First-principles data

Crystal, Symmetry, Functional, Result
Ba4AgI5, Immm, r2SCAN+rVV10, EFG asymmetry parameter η at the Ag site 0.71
Tl2Pb2OsO6, C2/m, r2SCAN, EFG asymmetry parameter η at the Pb site 0.47; main component Vzz of the EFG tensor at Os 4.76 ×10²¹ V/m²; EFG asymmetry parameter η at the Os site 0.09
orthorhombic Ba2RhPtBi4, Amm2, r2SCAN+rVV10, EFG asymmetry parameter η at the Rh site 0.06; main component Vzz of the EFG tensor at Pt 2.73 ×10²¹ V/m²; EFG asymmetry parameter η at the Pt site 0.14
monoclinic Tl2Hg2ZrCl6, C2/m, r2SCAN+rVV10, EFG asymmetry parameter η at the Tl site 0.66; main component Vzz of the EFG tensor at Hg 4.38 ×10²¹ V/m²; EFG asymmetry parameter η at the Hg site 0.89; unsigned quadrupole coupling constant (QCC) of Hg 41.0 MHz; frequency of the uppermost Hg NQR line 23.1 MHz
tetragonal VRh4Pt3, I4/mmm, r2SCAN, EFG asymmetry parameter η at the Rh site 0.89
tetragonal TiTaCo2Ir2Zn2, P-4m2, r2SCAN, EFG asymmetry parameter η at the Ti site 0.41; main component Vzz of the EFG tensor at Ta -0.38 ×10²¹ V/m²; EFG asymmetry parameter η at the Ta site 0.55
tetragonal La2IrPt3Sb4, P-4m2, r2SCAN, EFG asymmetry parameter η at the La site 0.15; main component Vzz of the EFG tensor at Ir -15.4 ×10²¹ V/m²; EFG asymmetry parameter η at the Ir site 0.00
orthorhombic Sn2GeSe3, Immm, r2SCAN+rVV10, EFG asymmetry parameter η at the Sn site 0.13
tetragonal Cr4Rh4Ir5, I4/m, r2SCAN, EFG asymmetry parameter η at the Rh site 0.23
tetragonal BiNiIrO6, P4_2nm, r2SCAN+U, EFG asymmetry parameter η at the Ni site 0.32
FeIr2, C2/m, r2SCAN, EFG asymmetry parameter η at the Fe site 0.84
monoclinic Fe4CoIr, C2/m, r2SCAN, EFG asymmetry parameter η at the Co site 0.65; main component Vzz of the EFG tensor at Ir -1.63 ×10²¹ V/m²; EFG asymmetry parameter η at the Ir site 0.73
tetragonal MnIr4CuGa2, P4/mmm, r2SCAN, EFG asymmetry parameter η at the Mn site 0.38; main component Vzz of the EFG tensor at Ir 3.39 ×10²¹ V/m²; EFG asymmetry parameter η at the Ir site 0.79
tetragonal Ti2Mn2RhIrAl2, P-4m2, r2SCAN, EFG asymmetry parameter η at the Ti site 0.32
Bi2Hg3S2Cl8, C2/m, r2SCAN+rVV10, EFG asymmetry parameter η at the Bi site 0.24
tetragonal CoPtAl2, P4/mmm, r2SCAN, EFG asymmetry parameter η at the Co site 0.00; main component Vzz of the EFG tensor at Pt -9.93 ×10²¹ V/m²; EFG asymmetry parameter η at the Pt site 0.00
tetragonal LaMgAuSi2, I-4m2, r2SCAN, EFG asymmetry parameter η at the Si site 0.44
orthorhombic Y2RuIrZn, Imm2, r2SCAN, EFG asymmetry parameter η at the Ru site 0.34
orthorhombic Ag2AuPS4, Fmm2, r2SCAN, EFG asymmetry parameter η at the Ag site 0.13; main component Vzz of the EFG tensor at Au -39.4 ×10²¹ V/m²; EFG asymmetry parameter η at the Au site 0.62; unsigned quadrupole coupling constant (QCC) of Au 522 MHz; frequency of the uppermost Au NQR line 277 MHz
PuRh2Au, P4/mmm, r2SCAN, EFG asymmetry parameter η at the Rh site 0.48; main component Vzz of the EFG tensor at Au -17.0 ×10²¹ V/m²; EFG asymmetry parameter η at the Au site 0.00; unsigned quadrupole coupling constant (QCC) of Au 225 MHz; frequency of the uppermost Au NQR line 112 MHz
tetragonal Ba4Au, I4_1/amd, r2SCAN, EFG asymmetry parameter η at the Ba site 0.21; main component Vzz of the EFG tensor at Au -33.8 ×10²¹ V/m²; EFG asymmetry parameter η at the Au site 0.00
tetragonal MgRh2PtB, P4/mmm, r2SCAN, EFG asymmetry parameter η at the Rh site 0.57
monoclinic MoCr2Pt8, C2/m, r2SCAN, EFG asymmetry parameter η at the Mo site 0.35; EFG asymmetry parameter η at the Cr site 0.45
tetragonal Ca2YZn, P4mm, r2SCAN, EFG asymmetry parameter η at the Y site 0.00; EFG asymmetry parameter η at the Zn site 0.00